With rev-vdW-DF2, we obtain for Ti(C2H4)CpCl2 adsorbed on Al-terminated γ-TiAl(110) a shortest Ti–Al bond length between adsorbate and surface of 2.69 Å, a minimum Ti-Ti bond length between adsorbate and surface of 2.85 Å, a shortest C–Al bond length between adsorbate and surface of 2.29 Å, a shortest Cl–Al bond length between adsorbate and surface of 2.28 Å, a longest intra-adsorbate Ti-C bond length of 2.67 Å and a length of the longest C-C bond within the adsorbed species of 1.46 Å.
Calculations on Ti(N(CH3)2)2(C2H5)Cl adsorbed on Al-terminated Al3Ti(110) with rev-vdW-DF2 yield a shortest Ti–Al bond length between adsorbate and surface of 2.80 Å, a minimum Ti-Ti bond length between adsorbate and surface of 2.86 Å, a shortest C–Al bond length between adsorbate and surface of 2.43 Å, a shortest N–Al bond length between adsorbate and surface of 1.96 Å, a shortest Cl–Al bond length between adsorbate and surface of 2.44 Å and a longest intra-adsorbate Ti-C bond length of 2.52 Å.